DFT results

With PBE, we obtain for a (0001) thin film of tantalum germanide (TaGe₂) (thickness of about 9 Å, with substitution of the outermost Ge by Al) a DOS within ~0.2 eV of E_F of 0.625 states/eV per atom.